Computed values

| Crystal | Symmetry | System | Theory | Remark | Result |
|---|---|---|---|---|---|
| amorphous In-Ga-Zn oxide (In:Ga:Zn = 2:1:1) | - | O atom (bonded to 1 In, 2 Ga and 1 Zn; 3.95 Å from the defect) at interstitial H (charge -1; as H on metal; nearest metals Ga at 1.6 Å, In at 2.1 Å, Ga at 2.9 Å, Ga at 3.3 Å and Ga at 3.7 Å) | HSE06 on r2SCAN geometries | such values missed their lab check; a learned potential made the glass; usually not the lowest form at this charge; includes a lasting rearrangement of the glass | electric quadrupole coupling constant C_Q of the O-17 nucleus 3.07 MHz |
| CuAl | C2/m | interstitial Cu, cell with β = 125° | r2SCAN | this method missed its lab check on diffusion in compounds; the path runs obliquely to this direction | migration energy along a 1.58 eV; Qa (E_f + Em), stoichiometric crystal at 300 °C 2.10 eV; migration barrier along c 1.58 eV; defect formation energy plus migration barrier along the c axis, stoichiometric crystal at 300 °C 2.10 eV |
| Si(100)-2×1:H, with a single H on every dimer atom | - | reaction Si-H* + Ru(C6H6)(chd) → Si-Ru(C6H6)(chd·H)* (Ru(C6H6)(chd) = (benzene)(1,3-cyclohexadiene)ruthenium), 1.18 nm² cell | r2SCAN+rVV10 | - | bond distance of the new H-C bond in the final state 1.09 angstrom; bond distance of the new Ru-Si bond in the final state 2.49 angstrom |
| isolated TiO2(100) slab of 8 cation layers cleaved from bulk anatase (I41/amd) | - | 2×1 cell, with 7 HF taken up on each face per 72 Å² cell | r2SCAN on r2SCAN+rVV10 geometries | not checked against measurements; these methods wrongly put other TiO2 phases below rutile | relative energy (bulk P42/mnm rutile plus free HF at 0 K taken as zero) -318.0 meV per cation; total energy of the uncleaved crystal relative to that of bulk rutile (space group P42/mnm) -42.5 meV per cation |
| the gas-phase protolysis AlCl3 + CH3OH → Al(CH3O)Cl2 + HCl | - | - | PBE0-D3(BJ)//ωB97X-D3(BJ) | - | enthalpy change from reactants to products at 298 K 19.0 kJ mol⁻¹ |
| pristine W(110) | - | reaction Hf(NMe2)4 → Hf(NMe2)3* + NMe2* (Hf(NMe2)4 = tetrakis(dimethylamido)hafnium) at a full inhibitor layer of iodoethane (bound by EtI → C2H4* + I* + ½ H2; 2.7 per nm²), 1.48 nm² cell, gas at 10 Pa | transition-state theory on rev-vdW-DF2//r2SCAN+rVV10 | not checked against measurements; from a constrained structure, not a true saddle; the inhibitors move aside, over an unknown barrier; the top may be a constrained point on the way into the layer; with estimated vibrations | log10 of the surface reaction rate constant relative to the adsorbed state, k in s⁻¹, T = 250 °C -0.2 |
| baddeleyite (zirconium dioxide) | - | Rh-on-Zr substitution, net spin 1 μB at charge -4 and 0 μB at charge -5, in a metastable form at charge -5 | r2SCAN | one charge is never the lowest (negative U); it has rearranged away from the named sites; one vibration describes it poorly; one charge would lose its carrier to a band; the host also self-traps holes; such values missed their lab check | emission FWHM at 0 K for hole capture in charge state -5 0.40 eV |
| a shorted capacitor of tetragonal (P4mm) BaTiO3 (001) between RuO2-ended SrRuO3(001) electrodes | - | 17 cation planes thick, ending in BaO, at -3% biaxial strain, cubic perovskite SrRuO3 strained to fit the film, abrupt single-domain model, planes counted from the interface that the polarization points away from | r2SCAN+rVV10 | not checked against measurements | LDOS at EF (cation plane 1) 0.015 per eV per cation; LDOS at EF (cation plane 2) 0.0032 per eV per cation; LDOS at EF (cation plane 3) 0.00023 per eV per cation; LDOS at EF (cation plane 4) 3.4e-05 per eV per cation; LDOS at EF (cation plane 5) 1.1e-06 per eV per cation; LDOS at EF (cation plane 6) 1.1e-06 per eV per cation |
| single Na atom on freestanding monolayer 1H-MoSe2 with a V_Mo defect | - | - | rev-vdW-DF2 on r2SCAN+rVV10 geometries | not checked against measurements; leaving the opening costs more | penetration barrier through the sheet from the landing site 0.94 eV; penetration barrier through the sheet from the most stable site 0.99 eV |
| pair of neutral B and Ir atoms in vacuum | - | lowest electronic state found, head-on collision, by centre-of-mass energy | scalar-relativistic PBE0 | not checked against measurements | apsis of the collision at 1000 eV 0.4206 angstrom; apsis of the collision at 3000 eV 0.2754 angstrom |
| BN | P63/mmc | layered hexagonal structure, in tension along [0001], other stresses relaxed | r2SCAN+rVV10 | - | transverse strain along [2-1-10] at 1% tensile strain 0.0 %; transverse strain along [2-1-10] at 2.5% tensile strain 0.0 %; transverse strain along [2-1-10] at 5% tensile strain 0.0 %; transverse strain along [2-1-10] at 7.5% tensile strain 0.0 %; transverse strain along [2-1-10] at 10% tensile strain 0.0 %; transverse strain along [2-1-10] at 12.5% tensile strain 0.0 % |
| beta-Ga2O3 | C2/m | F on O's site next to Li on Ga's site, in its lowest form at each charge | r2SCAN | not checked against measurements | (−1/0) CTL above the VBM 0.60 eV; pressure coefficient of the energy separation from the VBM up to the (0/-1) level -5 meV/GPa; pressure derivative of the (0/-1) level depth below the conduction-band minimum 50 meV/GPa |
| tetragonal NiZn | - | - | PBEsol | not checked against measurements | a-axis Drude plasma energy squared 30.1 eV²; squared Drude plasma frequency (ħω_p)² along c 62.9 eV² |
| a-SiO2 with a surface OH coverage of 4.1 per nm² | - | reaction O-H* + MoCl5 → O-MoCl4* + HCl at a full inhibitor layer of trimethoxy(propyl)silane (bound by Si(nPr)(OMe)3 + H* → SiC5H13O2* + CH4O; 2.8 per nm²), 1.45 nm² cell, gas at 10 Pa | transition-state theory on optB88-vdW//r2SCAN+rVV10 | not checked against measurements; a higher saddle may lie on the way; one patch of a glass that a learned potential made; the slab has a lower form; with estimated vibrations | log10 of the net turnover frequency in s⁻¹ at 250 °C, neglecting competing reactions -23.7; log10 of the net turnover frequency in s⁻¹ at 400 °C, neglecting competing reactions -18.5; log10 of the net turnover frequency in s⁻¹ at 550 °C, neglecting competing reactions -15.2 |
| CH3NC(CH3)NCH2(ads) on Ru(0001) | - | - | r2SCAN+rVV10//rev-vdW-DF2 | the same calculation in rev-vdW-DF2 missed its lab check | adsorption energy E_ads (negative = bound) -3.75 eV; energy of formation from CH4(g), NH3(g) and H2(g) 3.17 eV |
| germanium | - | Cu substitutional, net spin 1 μB at charge -2 and 0 μB at charge -3 | HSE06 | such barriers missed their lab check, and real ones can be far lower | Eb,n (classical, CC diagram, q = -2 before capture) 0.03 eV; Marcus activation energy for electron capture by the defect in charge state -2 0.03 eV; Marcus barrier height for hole trapping at the defect with charge -3 0.82 eV |
| NH2/NH-terminated amorphous Si3N4 (4.3 NH2/nm², 4.3 NH/nm²) | - | Mo(CO)6 adsorbed on a full inhibitor layer of benzotriazole (bound by benzotriazole + NH2* → C6H4N3* + NH3; 3.4 per nm²), 1.16 nm² cell | transition-state theory on optB88-vdW//r2SCAN+rVV10 | not checked against measurements; one patch of a glass that a learned potential made; the slab has a lower form; with estimated vibrations | Arrhenius Ea for molecular desorption at 250 °C 0.69 eV; common logarithm of k_des in s⁻¹ for the molecularly adsorbed species leaving intact at 150 °C 8.1; common logarithm of k_des in s⁻¹ for the molecularly adsorbed species leaving intact at 250 °C 9.7; common logarithm of k_des in s⁻¹ for the molecularly adsorbed species leaving intact at 350 °C 10.8 |
| elementary step SiI2N(C(CH3)(NCH3))(CH3)* → SiI2* + Me-amd* over Ni-terminated δ-Ni2Si(100) in the b < a < c setting | - | Me-amd: N,N'-dimethylacetamidinate | harmonic transition-state theory on rev-vdW-DF2 | this method missed its lab check on barriers; a bond is so stretched that an adsorbate may be little more than its pieces; the barrier may be too low, as DFT didn't follow the whole path | lg(k_rev/s⁻¹) at 300 °C, site-normalised, unit coverages 5.8 |
| wurtzite-type AlN with magnesium substituted on 16.7% and titanium on 16.7% of the cation sites | - | (0001) film at 0% biaxial strain, one quasi-random Al32Mg8Ti8N48 cell, single domain | r2SCAN+rVV10 | not checked against measurements | second-order elastic constant C11 332 GPa; second-order elastic constant C12 140 GPa; second-order elastic constant C13 121 GPa; second-order elastic constant C33 259 GPa; second-order elastic constant C44 102 GPa |
| gas-phase DEA reaction CHClBrI + e⁻ → CHClBr⁻ + I | - | - | CCSD(T)//ωB97X-D3(BJ) | not checked against measurements | thermochemical reaction threshold ΔE(0 K) 0.31 eV |
| Ti/TiSi(210) (adatom, Si-terminated surface, b < c < a) | - | - | rev-vdW-DF2 | - | shortest adsorbate-to-substrate Ti–Si bond distance 2.51 angstrom; nearest-neighbour distance from adsorbate Ti to surface Ti 2.58 angstrom |
| non-crystalline In–Ga–Zn oxide with [In]:[Ga]:[Zn] = 10:1:1 | - | O atom (bonded to 3 In and 1 Ga; 3.48 Å from the defect) at an O vacancy holding one H (charge +1; as H on metal; the missing O was bonded to 4 In; nearest metals In at 2.2 Å, In at 2.2 Å, In at 2.5 Å, In at 3.1 Å and Zn at 3.4 Å) | LAK on r2SCAN geometries | such values missed their lab check; a learned potential made the glass; the sign means little, as η is near 1 | electric quadrupole coupling constant C_Q of the O-17 nucleus 2.11 MHz |
| gaseous Si2HCl5 | - | name: pentachlorodisilane | PBE0-D3(BJ)//ωB97X-D3(BJ) | this method's mean absolute error is over its lab check's limit | adiabatic electron affinity 1.18 eV |
| non-crystalline In-Ga oxide of metal composition In:Ga = 2:1 | - | O atom (bonded to 2 In and 2 Ga; 3.49 Å from the defect) at an O vacancy (charge +2; the missing O was bonded to 3 In and 1 Ga; nearest metals Ga at 2.1 Å, In at 2.4 Å, In at 2.6 Å, Ga at 3.2 Å and In at 3.3 Å) | r2SCAN | such values missed their lab check; a learned potential made the glass | electric quadrupole coupling constant C_Q of the O-17 nucleus 3.41 MHz; asymmetry parameter of the nuclear quadrupole interaction 0.69 |
| bond scission of adsorbed CCHCH2CCCH2CH2CHO that gives CCHCH2CCCH2CH2CO* and H* on iridium (211) | - | - | rev-vdW-DF2 | - | length of the breaking C-H bond in the transition state 1.41 angstrom; imaginary frequency of the transition state (magnitude, rigid slab) 584 1/cm; net Bader charge on the adsorbate in the activated complex -0.88 e; ΔZPE‡ (forward) -0.12 eV |
| gaseous RhMeF2 | - | name: difluoro(methyl)rhodium | ωB97M-V without VV10//ωB97X-D3(BJ) | - | μ 0.99 D |
| an O vacancy with added 2 H near the interface of amorphous HfO2 on amorphous InGaZnO4 | - | 0.8 Å into the amorphous InGaZnO4 from interface 1 | HISS | one site in one model; a nearby site is lower; a lower state of another sort isn't counted; includes a wider rearrangement of the stack; a lower structure may be missing; the passivant doesn't stay bonded at the defect; not checked against measurements | E_bind(2 H) referenced to free atoms, positive for binding, at EF = EV of a-InGaZnO4 11.86 eV; −ΔE for the capture of 2 free H atoms, EF at midgap of a-InGaZnO4 8.30 eV |
| bare Pt(111) | - | reaction Mo(MeCp)(CO)2(NO) → Mo(MeCp)(CO)2* + NO* (Mo(MeCp)(CO)2(NO) = dicarbonyl(methylcyclopentadienyl)(nitrosyl)molybdenum), 1.07 nm² cell, gas at 10 Pa | transition-state theory on r2SCAN+rVV10 | this method missed its lab check on sticking probabilities; its electronic state is in doubt | log10 of the forward prefactor in s⁻¹ at 250 °C, with the adsorbed state as the initial state 12.5; log10 of the surface reaction rate constant relative to the adsorbed state, k in s⁻¹, T = 250 °C 11.7 |
| 4H-silicon carbide | - | interstitial H atom, net spin 0 μB at charge +1 and 1 μB at charge 0 | DD-r2SCAN + one-dimensional multiphonon theory with HSE06 coupling | one charge is never the lowest (negative U); one vibration describes it poorly; such values missed their lab check badly, and real capture can be far faster | direct nonradiative multiphonon hole capture cross section at T = 300 K, initial charge state 0 1.4e-16 cm² |
| Sn4Sr | Cmcm, #63 | r2SCAN structure, axes a < c < b | r2SCAN | - | specific Sharvin conductance, (111) plane 0.554 ×10¹⁵ S/m² |
| dissociation of adsorbed Ta(HF)NF3 to adsorbed TaNF3 and HF on N-terminated ε-TaN(10-11) | - | - | harmonic transition-state theory on r2SCAN+rVV10//rev-vdW-DF2 | the same calculation in rev-vdW-DF2 missed its lab check on barriers; freeing the products takes more than this barrier; only an estimate, as no saddle converged; a reactant or product has no intact minimum; further bonds break past the saddle | log10(k1/s⁻¹), forward step, T = 200 °C 12.4; log10(k1/s⁻¹), forward step, T = 300 °C 12.4; log10(k1/s⁻¹), forward step, T = 400 °C 12.4 |
| amorphous Al2O3 with 7.2 OH per nm² | - | reaction O-H* + MoCl5 → O-MoCl4* + HCl at a full inhibitor layer of phenol (bound by phenol + OH* → C6H5O* + H2O; 3.6 per nm²), less one molecule per cell,, 1.11 nm² cell | r2SCAN+rVV10 | one patch of a glass that a learned potential made; the slab has a lower form | length of the reacting H–Cl bond in the transition-state structure 1.50 angstrom; length of the reacting Mo–O bond in the transition-state structure 1.85 angstrom; length of the reacting O–H bond in the transition-state structure 1.27 angstrom; length of the reacting Mo–Cl bond in the transition-state structure 2.74 angstrom |